DFT results

At the HSE06 hybrid DFT level, a Ni interstitial defect next to Se on a lattice site in diamond cubic Si in Fd-3m (charge +1, spin 1/2, about Cs symmetry, nucleus: Si with 1 Ni at 2.31 Å, 3 Si at 2.34 to 2.36 Å and 1 Se at 2.68 Å, 4.21 Å from the atom with the most spin, mean of 2 alike) (remark: probably depends on the cell's size; the isotropic part lacks core polarization) shows a ²⁹Si a_iso of -16.4 MHz and a ²⁹Si anisotropic hyperfine parameter b (with A∥ = a + 2b) of -10.5 MHz.

According to DD-PBE0 on HSE06 geometries, a substitutional Ni impurity at the Si site in 3C-SiC (3C polytype, charge -1, spin 3/2, about Td symmetry, nucleus: Si with 4 C at 1.85 to 1.90 Å, 3.07 Å from the atom with the most spin, mean of 12 alike) (remark: the isotropic part lacks core polarization) has a ²⁹Si a_iso of -0.53 MHz and a ²⁹Si anisotropic hyperfine parameter b (with A∥ = a + 2b) of -0.41 MHz.